Calculations on Cu4Hg2Sn2SeSTe6 (Cm, monoclinic) with DFT (PBEsol) yield an excess enthalpy over a mechanical mixture of Cm Cu2HgSnSeTe3 and Cm Cu2HgSnSTe3 of 0.761 meV atom⁻¹.